Calculated properties

[RPBE] near-interface As dangling bond back-bonded to one Al, one Ga and one In in Al2O3/As-terminated In0.5Ga0.5As(001), 1.0 Å into the In0.5Ga0.5As from interface 2, the lower As-terminated (001) face of In0.5Ga0.5As against Al2O3, total charge 0, reaction: As-H + HF → As-F + H2 (remark: one path at one site in one model; an end point may not be fully relaxed; not checked against measurements): final-state energy relative to the isolated neutral passivated site and gas-phase HF = 1.23 eV, reaction energy for infinitely separated reactants and products = 0.39 eV
[RPBE] SiO2 on (001)-oriented Si (structure model 2), Si dangling bond (backed by three Si, a centre of the Pb family) near the interface, 1.2 Å into the Si from interface 2, total charge 0, reaction: Si-H + HF → Si-F + H2 (remark: one path at one site in one model; the products have a lower arrangement; not checked against measurements): final-state energy relative to the isolated neutral passivated site and gas-phase HF = 0.24 eV